First-principles data

Task: estimate the RPBE result for a Ga dangling bond back-bonded to three N atoms near the HfO2/GaN(0001) interface (0.7 Å into the GaN from interface 1, the Ga face, (0001), of GaN against HfO2, total charge 0, reaction: Ga• + H2O → Ga-OH + H) (remark: one path at one site in one model; the end was held apart, and is no minimum; the released atom ends up bonded, not free; a doubtful saddle; no saddle lies above both ends; not checked against measurements).
Answer: activation energy of the reverse reaction 0.00 eV

Task: estimate the rev-vdW-DF2 result for Al(N(CH3)2) adsorbed on Al/Cu-terminated θ-CuAl2(101).
Answer: net Bader charge of the adsorbate -0.06 e, Δφ on adsorption at 1.41 nm² per adsorbate -0.65 eV and highest harmonic wavenumber of the adsorbate 2993 cm⁻¹

Q: What does LDA give for rutile-phase TiO2 containing 2 Sc in place of Ti and 1 vacant O site per 24 formula units (lowest-energy config. found, stress = 0, SG P1, ideal rutile axes, a ≤ b) (remark: not checked against measurements)?
A: The lattice constant a is 4.564 Å, the lattice constant b is 4.565 Å, the cell parameter along the c axis is 2.952 Å, the cell volume per formula unit is 30.74 Å³ and the largest cell-angle deviation Δθ_max from 90° is 1.0 degrees.

Q: What does r²SCAN on HSE06 geometries give for a nearest-neighbor Cl_O–Zr_Al pair in α-Al2O3 in R-3c (charge +1, spin 1/2, about C1 symmetry, nucleus: O with 3 Al at 1.83 to 1.95 Å and 1 Zr at 2.09 Å, 2.09 Å from the atom with the most spin)?
A: The ¹⁷O CQ is -2.53 MHz and the spin density integrated over the atom's Voronoi cell is 0.059 electrons.